Computed values

Within r²SCAN, tetragonal CePdGa6 (1 0 2) (space group P4/mmm, No. 123) (top layer Ga, then Ga and Ga) is found to have a sphere-integrated magnetisation of the outermost cerium atoms of 0.97 μ_B.
The (001) surface of URhGa5 (space group P4/mmm) (ending in half a plane of Rh over 2 Ga) was studied in r²SCAN, where its sphere-integrated magnetisation of the outermost uranium atoms equals 2.08 μ_B.